PbZn3Te4 (space group P-43m) by DFT-PBEsol → lowest zone-centre optic mode frequency (negative when imaginary) 29.14 cm⁻¹
TiAuAl2 (space group P4/mmm) by DFT-HSE06 → lowest zone-centre optic mode frequency (negative when imaginary) 134.6 cm⁻¹
Mo2CuAl (space group P4/mmm) by DFT-HSE06 → lowest zone-centre optic mode frequency (negative when imaginary) 143.4 cm⁻¹
C2HgN2S2 (space group P21/c) by rVV10 → lowest zone-centre optic mode frequency (negative when imaginary) 20.11 cm⁻¹
D019 WCo3 by EAM (force field) → lowest zone-centre optic mode frequency (negative when imaginary) -90.01 cm⁻¹
CsRbSc2O4 (space group P-6m2) by DFT-PBEsol → lowest zone-centre optic mode frequency (negative when imaginary) 56.41 cm⁻¹, direction-averaged optical dielectric constant 4.402, polarization-averaged long-wavelength refractive index 2.098, refractive index difference n_e − n_o -0.115
CsGaPH (space group P3m1) by r2SCAN+D4 → lowest zone-centre optic mode frequency (negative when imaginary) 73.25 cm⁻¹, direction-averaged optical dielectric constant 6.259, polarization-averaged long-wavelength refractive index 2.502
SeF4 (space group P21) by HSE06+D3(BJ) (remark: doubtful: this method may have relaxed the cell to another structure than the given one) → lowest zone-centre optic mode frequency (negative when imaginary) 16.84 cm⁻¹
WMo3Se4Te4 (space group P3m1), +2.25% shear strain between [1-100] and [11-20] by SevenNet-l3i5+D3(BJ) (machine-learned potential) → lowest zone-centre optic mode frequency (negative when imaginary) 10.06 cm⁻¹
PdNiO2 (space group R-3m), +1% biaxial strain in the (0001) plane by MACE-MPA-0 (machine-learned potential) → lowest zone-centre optic mode frequency (negative when imaginary) 111.4 cm⁻¹
Hf2Zr3N4 (space group P-3m1) by SevenNet-0 (machine-learned potential) → lowest zone-centre optic mode frequency (negative when imaginary) 51.14 cm⁻¹
BaCuSn (space group P-6m2) by SevenNet-0 (machine-learned potential) → lowest zone-centre optic mode frequency (negative when imaginary) 59.04 cm⁻¹
ZnMoO4 (space group C2/c) by PET-OMat-S (machine-learned potential) → lowest zone-centre optic mode frequency (negative when imaginary) -42.52 cm⁻¹
h-BN (space group P63/mmc) by rVV10 → lowest zone-centre optic mode frequency (negative when imaginary) 46.78 cm⁻¹
Y2Pt3Zn (space group R-3m) by MACE-MPA-0 (machine-learned potential) → lowest zone-centre optic mode frequency (negative when imaginary) 43.55 cm⁻¹
Al5NAs4 (space group Imm2), on the lattice of Ga5NAs4 by PET-OMat-S (machine-learned potential) → lowest zone-centre optic mode frequency (negative when imaginary) -68.96 cm⁻¹